First-principles data

- ZnCd₂Te₃ [I4̄m2, tetragonal], neutral Zn-on-Cd antisite defect, 30-atom cell, from the pure elements: DFT (PBEsol) energy of formation -0.02 eV
- NiPtTi₂Si₂ [Pmc2₁, orthorhombic], neutral Ti monovacancy (next to 4 Ni, 2 Pt, 5 Si and 4 Ti), 24-atom cell, from the pure elements: DFT (PBE) energy of formation 3.23 eV
- NbTaTiC₃ [Pm, monoclinic], neutral C monovacancy (site 3 of 6), 24-atom cell, from the pure elements: DFT (PBEsol) energy of formation 0.60 eV
- HfZr3Au6In6 [Fmm2], neutral In vacancy (next to 6 Au, 1 Hf, 2 In and 3 Zr), 32-atom cell, from the pure elements: PET-OMAD-S (machine-learned potential) energy of formation 1.50 eV
- CrWSi₄ [C2/m, monoclinic], neutral Cr monovacancy, 36-atom cell, from the pure elements: DFT (r2SCAN) (remark: doubtful: it includes the strain energy of another functional's geometry) energy of formation 3.15 eV
- NbTaSc₂O₈ [P2, monoclinic], neutral Cu at an interstitial site, 24-atom cell, from the pure elements: MACE-MPA-0+D3(BJ) (machine-learned potential) energy of formation 3.52 eV
- HfSiO₄ [F4̄3m, cubic], neutral Si monovacancy, 24-atom cell, from the pure elements: AM05 (remark: doubtful: it includes the strain energy of another functional's geometry) energy of formation 16.40 eV
- ZnAl6 [R-3m], neutral Al vacancy (site 1 of 3), 28-atom cell, Al-rich: DFT (r2SCAN) (remark: doubtful: it includes the strain energy of another functional's geometry) energy of formation 0.83 eV
- ScInS₃ [P6₃/mmc, hexagonal], neutral Sc monovacancy, 30-atom cell, from the pure elements: SevenNet-0 (machine-learned potential) energy of formation 6.66 eV
- CoTe₂ [Pnnm, orthorhombic], neutral Te monovacancy, 24-atom cell, Te-rich: DFT (PBEsol) energy of formation 1.58 eV
- CuAu-ordered Ga2PAs [P-4m2], neutral As vacancy, 32-atom cell, from the pure elements: rSCAN (remark: doubtful: it includes the strain energy of another functional's geometry) energy of formation 3.56 eV
- WNbS₄ [P6̄m2, hexagonal], neutral W interstitial, 24-atom cell, from the pure elements: DFT (LDA) (remark: doubtful: it includes the strain energy of another functional's geometry) energy of formation 1.62 eV
- TiSrO₃ [Amm2, orthorhombic], neutral O monovacancy (site 1 of 2), 40-atom cell, from the pure elements: DFT (PBEsol) energy of formation 5.28 eV
- wurtzite AlAs [P6₃mc, hexagonal], neutral As-on-Al antisite defect, 36-atom cell, Al-rich: PBE+D3(BJ) (remark: doubtful: it includes the strain energy of another functional's geometry) energy of formation 3.04 eV
- MoTaSSe₃ [P3m1, trigonal], neutral Se-on-S antisite defect, 24-atom cell, from the pure elements: PET-OMAD-S (machine-learned potential) (remark: doubtful: it includes the strain energy of another functional's geometry) energy of formation 0.27 eV
- Cd₂AsI [R3m, rhombohedral], neutral Cd-on-As antisite defect, 28-atom cell, from the pure elements: PET-OMat-S+D3(BJ) (machine-learned potential) energy of formation 1.22 eV
- Hf2TiC3 [I4/mmm], neutral H interstitial, 30-atom cell, from the pure elements: PET-OMAD-S (machine-learned potential) energy of formation 0.26 eV
- SnGeO4 [Pmn21], neutral O vacancy (next to 3 Ge), 24-atom cell, from the pure elements: MACE-MPA-0 (machine-learned potential) energy of formation 4.24 eV
- Mo₂S₃Se [Pmm2, orthorhombic], neutral Se interstitial, 24-atom cell, from the pure elements: PBE+D3(BJ) energy of formation 3.07 eV
- MoW₂S₆ [Cm, monoclinic], neutral H at an interstitial site, 36-atom cell, from the pure elements: r2SCAN+rVV10 (remark: doubtful: it includes the strain energy of another functional's geometry) energy of formation 1.82 eV
- rock-salt HfN [Fm-3m], neutral N vacancy, 32-atom cell, Hf-rich: DFT (PBE) (remark: doubtful: it includes the strain energy of another functional's geometry) energy of formation -0.34 eV
- InGa2Al3P6 [Cm], neutral In-on-Ga antisite (site 2 of 2), 36-atom cell, from the pure elements: DFT (PBEsol) energy of formation 0.52 eV
- MoWSi₄ [Cmmm, orthorhombic], neutral Si monovacancy (next to 3 Mo, 5 Si and 2 W), 36-atom cell, from the pure elements: DFT (PBEsol) energy of formation 3.09 eV
- ZnMg₂STe₂ [P3m1, trigonal], neutral Te monovacancy (next to 4 Mg), 24-atom cell, from the pure elements: DFT (r2SCAN) energy of formation 3.65 eV
- Al₂Ga₂GeO₈ [C2/m, monoclinic], neutral Ga-on-Al antisite defect, 26-atom cell, from the pure elements: DFT (LDA) (remark: doubtful: it includes the strain energy of another functional's geometry) energy of formation 3.10 eV
- SnC [P6₃mc, hexagonal], neutral C monovacancy (site 2 of 2), 32-atom cell, C-rich: DFT (PBE) energy of formation 0.35 eV
- BiSb3Te6 [Cm], neutral Te vacancy (next to 1 Bi and 2 Sb), 30-atom cell, from the pure elements: PBE+rVV10L (remark: doubtful: it includes the strain energy of another functional's geometry) energy of formation 1.39 eV
- MgZn3O4 [I-42m], neutral Mg-on-Zn antisite (site 1 of 2), 32-atom cell, from the pure elements: PBEsol+D3 (remark: doubtful: it includes the strain energy of another functional's geometry) energy of formation -2.37 eV
- Sn₄Cu₃Au [C2, monoclinic], neutral Sn-on-Au antisite defect, 32-atom cell, from the pure elements: PBE+D3(BJ) (remark: doubtful: it includes the strain energy of another functional's geometry) energy of formation 1.74 eV
- Ge₃C [P3m1, trigonal], neutral Ge interstitial, 32-atom cell, Ge-rich: PET-OMat-S (machine-learned potential) energy of formation 2.45 eV
- IrPtAl2 [P4/mmm], neutral Ir-on-Al antisite, 32-atom cell, from the pure elements: PET-OMat-S (machine-learned potential) energy of formation 2.10 eV
- AlScY₂N₄ [P2/m, monoclinic], neutral Al monovacancy, 32-atom cell, from the pure elements: RPBE (remark: doubtful: it includes the strain energy of another functional's geometry) energy of formation 6.91 eV